First-principles data

DFT (r2SCAN) predicts that Ni at the Σ7 (321)/[-111] symmetric tilt GB in bcc Mo (one solute atom per 0.93 nm²) (remark: this method missed its lab check) has a segregation energy at the most stable site, relative to a substitutional site in bulk Mo (negative = favorable segregation) of -1.35 eV. DFT (r2SCAN) predicts that interfacial Ni in the Mo(110)/Ta-TaN(0001) coincidence interface (Ta-terminated TaN, WC structure type) (substituting on the most open Mo site, one solute atom per 1.05 nm², matched at 15:14 surface cells, rotated by 0.4°, TaN strained by 1.4% and -0.7%) (remark: not checked against measurements; an idealized interface, with no sites tried inside the TaN) has an impurity segregation energy with respect to the substitutional position in bulk Mo (negative = attractive) of -0.20 eV.